DFT results

compound, case, method, remark, thermochemical threshold Eth(0 K) [eV]
gas-phase dissociative electron attachment e⁻ + BEtCl2 → BEtCl + Cl⁻, -, CCSD(T)//ωB97X-D3(BJ), not checked against measurements, 1.67
gas-phase dissociative electron attachment e⁻ + BCl2(NEtMe) → BCl2⁻ + NEtMe, -, B2GP-PLYP-D3(BJ)//ωB97X-D3(BJ), not checked against measurements, 4.09
gas-phase dissociative ionization e⁻ + Ru(allyl)Br(CO)3 → RuBr(CO)3 + allyl⁺ + 2 e⁻, -, PBE0-D3(BJ)//ωB97X-D3(BJ), not checked against measurements, 10.66
gas-phase dissociative electron attachment e⁻ + Zr(MeCp)2(OMe) → Zr(MeCp)(OMe) + MeCp⁻, -, PBE0-D3(BJ)//ωB97X-D3(BJ), not checked against measurements, 2.75
gas-phase dissociative ionization e⁻ + ZrCp(OH) → Zr(OH) + Cp⁺ + 2 e⁻, -, ωB97M-V//ωB97X-D3(BJ), not checked against measurements, 12.79
gas-phase ion-pair formation e⁻ + Ta(NEt2) → Ta⁻ + NEt2⁺ (rearranged) + e⁻, -, PBE0-D3(BJ)//ωB97X-D3(BJ), not checked against measurements; an atom's spin-orbit lowering may be too small, 8.55
gas-phase dissociative ionization e⁻ + ZrCl4(thf) → ZrCl4⁺ + THF + 2 e⁻, thf: tetrahydrofuran, r2SCAN-D4//ωB97X-D3(BJ), not checked against measurements, 11.97
the gas-phase dissociative electron attachment e⁻ + IrCl3 → IrCl2 + Cl⁻, -, B2GP-PLYP-D3(BJ)//ωB97X-D3(BJ), not checked against measurements, -1.02
gas-phase dissociative attachment (e + HfCl4(OH2) → H2O + HfCl4⁻), -, r2SCAN-D4//ωB97X-D3(BJ), not checked against measurements, -0.50
the gas-phase dissociative electron attachment e⁻ + Rh(iPr-amd) → Rh + iPr-amd⁻, "iPr-amd: N,N'-diisopropylacetamidinato", ωB97M-V//ωB97X-D3(BJ), not checked against measurements; a ground state's spin is unsure; spin-contaminated; an atom's spin-orbit lowering may be too small, 1.26
gas-phase ion-pair dissociation e⁻ + SnCl2(C2H4) → SnCl(C2H4)⁺ + Cl⁻ + e⁻, -, CCSD(T)//ωB97X-D3(BJ), not checked against measurements, 6.99
gas-phase dissociative electron attachment e⁻ + Ta(NEt)Cl3 → TaCl3 + NEt⁻, -, PBE0-D3(BJ)//ωB97X-D3(BJ), not checked against measurements; a ground state's spin is unsure, 5.87